We ran B2GP-PLYP-D3(BJ)//ωB97X-D3(BJ) on gaseous RuO2(OH)⁺ (singlet, cation of: hydroxodioxoruthenium) and found that its electronic energy of the triplet state with respect to the singlet state is 1.53 eV.
When gaseous Nb(OH)3 (name: trihydroxoniobium) is calculated with r²SCAN-D4//ωB97X-D3(BJ) (remark: a ground state's spin is unsure), the electronic energy of the triplet state with respect to the singlet state is -0.15 eV.
When gaseous RuI(CO)2⁺ (singlet, cation of: dicarbonyliodoruthenium) is calculated with B2GP-PLYP-D3(BJ)//ωB97X-D3(BJ), the electronic energy of the triplet state with respect to the singlet state is 0.50 eV.
When gaseous PtCl3⁻ (singlet, anion of: platinum trichloride) is calculated with ωB97M-V//ωB97X-D3(BJ), the electronic energy of the triplet state with respect to the singlet state is 0.39 eV.
When gaseous WF3Cl (name: chlorotrifluorotungsten) is calculated with r²SCAN-D4//ωB97X-D3(BJ) (remark: a ground state's spin is unsure), the electronic energy of the triplet state with respect to the singlet state is 0.19 eV.
When gaseous ZrCl2(OMe)⁻ (singlet, anion of: dichloro(methoxo)zirconium) is calculated with PBE0-D3(BJ)//ωB97X-D3(BJ), the electronic energy of the triplet state with respect to the singlet state is 0.09 eV.
We ran r²SCAN-D4//ωB97X-D3(BJ) on gaseous AsF2⁻ (singlet, anion of: arsenic difluoride) and found that its electronic energy of the triplet state with respect to the singlet state is 0.22 eV.
When gaseous La(OMe)2⁻ (singlet, anion of: dimethoxolanthanum) is calculated with ωB97M-V//ωB97X-D3(BJ), the electronic energy of the triplet state with respect to the singlet state is 0.66 eV.
We ran PBE0-D3(BJ)//ωB97X-D3(BJ) on gaseous IrF3(OH)⁺ (singlet, cation of: trifluoro(hydroxo)iridium) (remark: a ground state's spin is unsure) and found that its electronic energy of the triplet state with respect to the singlet state is 0.05 eV and its ΔE_el (quintet − singlet) is 0.21 eV.
We ran PBE0-D3(BJ)//ωB97X-D3(BJ) on gaseous TiF2(NH2)⁻ (singlet, anion of: amidodifluorotitanium) (remark: a ground state's spin is unsure) and found that its electronic energy of the triplet state with respect to the singlet state is -0.12 eV.
When gaseous CoCp(CO)(N2) (name: carbonyl(cyclopentadienyl)(dinitrogen)cobalt) is calculated with ωB97M-V//ωB97X-D3(BJ) (remark: a ground state's spin is unsure), the electronic energy of the triplet state with respect to the singlet state is 0.11 eV.
When gaseous Ir(O)H2⁻ (singlet, anion of: dihydridooxoiridium) is calculated with PBE0-D3(BJ)//ωB97X-D3(BJ), the electronic energy of the triplet state with respect to the singlet state is 0.20 eV.
When gaseous Ru(CO)3 (name: tricarbonylruthenium) is calculated with B2GP-PLYP-D3(BJ)//ωB97X-D3(BJ), the electronic energy of the triplet state with respect to the singlet state is 0.63 eV.
When gaseous MoCp(allyl)(CO) (name: (allyl)(carbonyl)(cyclopentadienyl)molybdenum) is calculated with PBE0-D3(BJ)//ωB97X-D3(BJ) (remark: a ground state's spin is unsure), the electronic energy of the triplet state with respect to the singlet state is 0.11 eV.
We ran ωB97M-V//ωB97X-D3(BJ) on gaseous IrMeCl3⁻ (singlet, anion of: trichloro(methyl)iridium) (remark: a ground state's spin is unsure) and found that its electronic energy of the triplet state with respect to the singlet state is 0.01 eV.
We ran B2GP-PLYP-D3(BJ)//ωB97X-D3(BJ) on gaseous IrS2⁺ (singlet, rearranged, cation of: iridium disulfide) (remark: a ground state's spin is unsure) and found that its electronic energy of the triplet state with respect to the singlet state is -0.15 eV.